{"compound": "Ca-Mg-Co-Rh compound Ca4Mg2CoRh3", "space_group": "No. 5", "method": "PBEsol", "density of states within about 0.4 eV of the Fermi energy [states/eV per atom]": 0.736, "spin polarisation near the Fermi level [%]": -28.38, "GH [GPa]": 27.68, "E_VRH [GPa]": 72.46, "ω_max(Γ) of the simulation cell [1/cm]": 297.5, "maximum spin magnetic moment on a single atom [Bohr magnetons]": 1.088}
{"compound": "lanthanum rhodium arsenide (La2RhAs2)", "space_group": "No. 194", "system": "(11-20)-oriented surface, d_slab = 6.4 Å", "method": "PET-MAD-S 1.6 (machine-learned potential)", "E_surf [J/m²]": 1.2}
{"compound": "ordered HgS0.25Se0.75", "space_group": "No. 38", "method": "SCAN+rVV10", "formation enthalpy [eV/atom]": -0.2}
{"compound": "CuCo2As2O8", "space_group": "No. 2", "system": "(0 0 1)-oriented surface, d_slab = 6.2 Å", "method": "r2SCAN", "magnetic moment [μB per atom]": 0.5}